Computed values

Crystal	Space group	System	Method	Remark	Magnetic moment per atom [μB/atom]	lab value
alpha-O	C2/m	at 6 GPa	rev-vdW-DF2	-	1.00	-
MnAu₂	I4/mmm	-	SCAN+rVV10	-	1.38	saturation moment per atom = 1.16 μB (in a saturating field, field-induced ferromagnetic state, above 20 kOe)
CaRuO4	I41/a	-	MS-PBEl	-	0.00	-
VInSbF6	P3	+1% biaxial strain in the (0001) plane	LDA+U	-	0.33	-
Mn₂FeAl	P4/mmm	-	LDA (VWN)	-	1.28	-
Fe₂Ga	I4/mcm	-	r²SCAN	-	1.71	-
RbVF₃	Pm3̄m	-	WC	-	0.00	-
Fe₃Ge	Pm3̄n	-	PBEsol	-	1.68	Fe3Ge (Ni3Sn type (D019), P63/mmc): saturation moment per atom = 1.65 μB (extrapolated to 0 K)
copper metasilicate (CuSiO₃)	Pmma	uniaxial strain ∥ [010]: -1.5%	LC-ωPBE	not the ground state	0.20	-
Cd2MnTe3	P63mc	-	r²SCAN	not the ground state	0.83	-
Ni₃Zn	P4/mmm	-	r2SCAN+SOC	-	0.39	-
VTaO₄	F222	-	AM05	not the ground state	0.00	-